DFT results

r2SCAN+rVV10 gives SiCl4 adsorbed on hydroxylated α-Al2O3(1-102), with 4.1 terminal OH and 4.1 bridging OH per nm² (coverage 0.82 per nm², reacted: split into SiCl3 (on O) and Cl (on Al), 1 Si-Cl bond opened) (remark: not checked against measurements; other products may be lower) an energy of reactive adsorption from the gas phase, negative for exothermic adsorption of -1.88 eV.

HSE06-D3//r2SCAN+rVV10 gives tBuCOOH adsorbed on amorphous HfO2 with 6.7 OH per nm² (coverage 0.84 per nm², reacted: split into C5H9O2 (on Hf) and H (on O), 1 O-H bond opened) (remark: not checked against measurements; one small patch, and a learned potential made the glass; other products may be lower) an energy of reactive adsorption from the gas phase, negative for exothermic adsorption of -1.72 eV.

HSE06-D3//r2SCAN+rVV10 gives AlEt3 adsorbed on amorphous SiO2 with 4.1 Si-CH3 per nm² (coverage 0.69 per nm², reacted: split into AlC4H10 (on O) and C2H5 (on Si), 1 Al-C bond opened) (remark: not checked against measurements; one small patch, and a learned potential made the glass; counts from the monomer, though the vapour can be largely dimers; other products may be lower) an energy of reactive adsorption from the gas phase, negative for exothermic adsorption of -1.88 eV.

RPBE gives HF adsorbed on Mo(110)-(2×1)-O with 0.5 ML O in threefold hollows (coverage 0.89 per nm², reacted: split into F (on Mo) and H (on Mo), 1 F-H bond opened) (remark: not checked against measurements; other products may be lower) an energy of reactive adsorption from the gas phase, negative for exothermic adsorption of -0.86 eV.

r2SCAN+rVV10 predicts that WCl5/Ru(0001), clean surface (coverage 0.99 per nm², reacted: split into WCl3 (on Ru) and 2 × Cl (on Ru), 2 W-Cl bonds opened) (remark: this method missed its lab check; other products may be lower) has an energy of reactive adsorption from the gas phase, negative for exothermic adsorption of -6.01 eV.

RPBE-D3//r2SCAN+rVV10 gives SiH4 on the clean wurtzite ZnO(10-10) surface (coverage 0.75 per nm², reacted: split into SiH3 (on O) and H (on Zn), 1 Si-H bond opened) (remark: not checked against measurements; other products may be lower) an energy of reactive adsorption from the gas phase, negative for exothermic adsorption of -1.57 eV.

HSE06-D3//r2SCAN+rVV10 predicts that ZnEt2 adsorbed on Si0.5Ge0.5(100)-(2×1), with one Cl on each dimer atom (coverage 0.82 per nm², reacted: split into ZnC2H5Cl (with Cl from the surface, on Cl) and C2H5 (on Ge), 1 Zn-C bond opened) (remark: not checked against measurements; one random arrangement of the alloy; other products may be lower) has an energy of reactive adsorption from the gas phase, negative for exothermic adsorption of -1.70 eV.

rev-vdW-DF2 predicts that ZnMe2 adsorbed on bare NiAl(110) (coverage 1.08 per nm², reacted: split into ZnCH3 (on Al and Ni) and CH3 (on Al and Ni), 1 Zn-C bond opened) (remark: the same calculation in r2SCAN+rVV10 missed its lab check; other products may be lower) has an energy of reactive adsorption from the gas phase, negative for exothermic adsorption of -1.11 eV.

RPBE-D3//r2SCAN+rVV10 predicts that atomic H on the Cl-terminated Ge(111) surface, with every outermost Ge atom capped by one Cl (coverage 0.80 per nm², reacted: HCl (with Cl from the surface, unbound)) (remark: not checked against measurements; other products may be lower) has an energy of reactive adsorption from the gas phase, negative for exothermic adsorption of -1.34 eV.

RPBE-D3//r2SCAN+rVV10 predicts that clean p(2×2) Si(100) with tilted (buckled) surface dimers and adsorbed RuO4 (coverage 0.85 per nm², reacted: 4 of its O on 1 Si, inserted into a surface bond, and in the surface 1 Si-Si bond opened) (remark: the same calculation in r2SCAN+rVV10 missed its lab check) has an energy of reactive adsorption from the gas phase, negative for exothermic adsorption of -6.39 eV.

vdW-DF2 gives ZnCl2/Cu(111), clean surface (coverage 1.14 per nm², reacted: split into ZnCl (on Cu) and Cl (on Cu), 1 Zn-Cl bond opened) (remark: the same calculation in r2SCAN+rVV10 missed its lab check; other products may be lower) an energy of reactive adsorption from the gas phase, negative for exothermic adsorption of -1.05 eV.

r2SCAN+rVV10 gives adsorbed MoO2Cl2 on bare amorphous InGaZnO4 (coverage 0.86 per nm², reacted: split into MoO2Cl (on Ga and O) and Cl (on Zn), 1 Mo-Cl bond opened) (remark: not checked against measurements; one small patch, and a learned potential made the glass; other products may be lower) an energy of reactive adsorption from the gas phase, negative for exothermic adsorption of -3.34 eV.

HSE06-D3//r2SCAN+rVV10 predicts that HCl adsorbed on the clean m-ZrO2(001) surface (coverage 0.93 per nm², reacted: split into Cl (on Zr) and H (on O), 1 Cl-H bond opened) (remark: not checked against measurements; the surface is metastable, as it has a lower form) has an energy of reactive adsorption from the gas phase, negative for exothermic adsorption of -3.09 eV.

r2SCAN+rVV10 predicts that XeF2/Ni(111), clean surface (coverage 1.20 per nm², reacted: split into Xe (unbound) and 2 × F (on Ni), 2 Xe-F bonds opened) (remark: this method missed its lab check) has an energy of reactive adsorption from the gas phase, negative for exothermic adsorption of -5.77 eV.

rev-vdW-DF2 predicts that ethanol vapor adsorbed on unpassivated Ti(0001) (coverage 0.84 per nm², reacted: split into C2H5O (on Ti) and H (on Ti), 1 O-H bond opened) (remark: the same calculation in r2SCAN+rVV10 missed its lab check; the program warned about an electronic state; other products may be lower) has an energy of reactive adsorption from the gas phase, negative for exothermic adsorption of -3.76 eV.

ωB97M-V//r2SCAN+rVV10 gives clean beta-phase Si3N4(0001) substrate after HBr adsorption (coverage 0.67 per nm², reacted: split into Br (on Si) and H (on N), 1 Br-H bond opened) (remark: not checked against measurements; the surface is metastable, as it has a lower form; other products may be lower) an energy of reactive adsorption from the gas phase, negative for exothermic adsorption of -3.57 eV.

r2SCAN+rVV10 predicts that InCl3/Co(0001), clean surface (coverage 1.19 per nm², reacted: split into In (on Co) and 3 × Cl (on Co), 3 In-Cl bonds opened) (remark: this method missed its lab check; counts from the monomer, though the vapour can be largely dimers; other products may be lower) has an energy of reactive adsorption from the gas phase, negative for exothermic adsorption of -4.45 eV.

HSE06-D3//r2SCAN+rVV10 gives ClF3 adsorbed on bare rutile TiO2(110) (coverage 0.87 per nm², reacted: split into F2Cl (on O) and F (on Ti), 1 Cl-F bond opened) (remark: not checked against measurements; depends on the slab's thickness; other products may be lower) an energy of reactive adsorption from the gas phase, negative for exothermic adsorption of -1.79 eV.

r2SCAN+rVV10 predicts that clean NiSi(010) with adsorbed SiH3Cl, face indexed in Pnma with b the shortest axis (coverage 0.89 per nm², reacted: split into SiH3 (on Ni and Si) and Cl (on Si), 1 Si-Cl bond opened) (remark: not checked against measurements; the thin slab distorts; the surface is metastable, as it has a lower form; other products may be lower) has an energy of reactive adsorption from the gas phase, negative for exothermic adsorption of -1.98 eV.

vdW-DF2 gives SiH2Cl2/Ir(111), clean surface (coverage 0.98 per nm², reacted: split into SiCl2 (on Ir) and 2 × H (on Ir), 2 Si-H bonds opened) (remark: the same calculation in r2SCAN+rVV10 missed its lab check) an energy of reactive adsorption from the gas phase, negative for exothermic adsorption of -1.56 eV.

rev-vdW-DF2//r2SCAN+rVV10 gives OH adsorbed on GaN(0001) with NH2 on 3/4 of the top Ga atoms and NH3 on the remaining 1/4 (coverage 0.95 per nm², reacted: OH2 (with H from the surface, unbound)) (remark: not checked against measurements; the slab has an unscreened polarization field; other products may be lower) an energy of reactive adsorption from the gas phase, negative for exothermic adsorption of -1.16 eV.

r2SCAN+rVV10 gives SiCl4 adsorbate on an InP(100)-(2×2) slab ending in P dimers that each hold one H atom (coverage 0.72 per nm², reacted: split into SiCl3 (on P) and Cl (on In), 1 Si-Cl bond opened) (remark: not checked against measurements; other products may be lower) an energy of reactive adsorption from the gas phase, negative for exothermic adsorption of -0.77 eV.

rev-vdW-DF2//r2SCAN+rVV10 predicts that OH adsorbed on 4H-SiC(0001), with one OH on each top Si atom (coverage 1.02 per nm², reacted: OH2 (with H from the surface, unbound)) (remark: not checked against measurements; an idealized termination; other products may be lower) has an energy of reactive adsorption from the gas phase, negative for exothermic adsorption of -1.04 eV.

rev-vdW-DF2 predicts that Ta(NtBu)(NEt2)3 adsorbed on bare C54-TiSi2(001) (coverage 0.64 per nm², reacted: split into TaC12H29N3 (on Si and Ti) and C4H10N (on Si and Ti), 1 Ta-N bond opened) (remark: not checked against measurements; the thin slab distorts; the surface is metastable, as it has a lower form; other products may be lower) has an energy of reactive adsorption from the gas phase, negative for exothermic adsorption of -3.07 eV.